{"formula": "In2P3N7", "sg": "P-421m", "case": "element: N", "xc": "DFT (r2SCAN)", "mean N 1s core-level shift due to screening [eV]": 1.26}